First-principles data

Task: estimate the r2SCAN with semicore states result for an In atom (bonded to 6 O at 2.16 to 2.31 Å) in amorphous ternary oxide containing indium and gallium in a mole ratio of 2 to 1 (pristine structure from quench run 1) (remark: such values missed their lab check, which had only other elements; a learned potential made the glass).
Answer: ¹¹⁵In nuclear quadrupole coupling constant (C_Q) -113 MHz

Task: estimate the hybrid DFT (HSE06) result for a nitrogen-for-oxygen substitution adjacent to a copper interstitial defect (N_{O}–Cu_{i}) in α-quartz SiO2 (space group P3_221, trigonal) (charge -1, spin 1/2, about C1 symmetry, nucleus: Si with 4 O at 1.65 to 1.74 Å and 1 Cu at 2.31 Å, 2.31 Å from the atom with the most spin) (remark: this charge is never the stable one).
Answer: net spin within the atom's Voronoi cell 0.249 electrons, site-projected net spin of s character (PAW sphere) 0.042 electrons, net p-electron spin within the atom's projector augmented-wave sphere 0.065 electrons and integrated d spin density inside the atomic PAW sphere 0.026 electrons